First-principles data

With PET-MAD-S 1.6 (machine-learned potential), we obtain for SnY3Ge3 in Cmcm a volume of 23.3 Å³ per atom. With PET-OMat-S (machine-learned potential), we obtain for SbAsAg2Se4 in P2/m a volume of 23.0 Å³ per atom. With AM05, we obtain for AuAg2RbSe2 in C2/m a volume of 31.7 Å³ per atom. With DFT (PBEsol), we obtain for GaAu2Y3Mg3 in P-62m a volume of 22.1 Å³ per atom.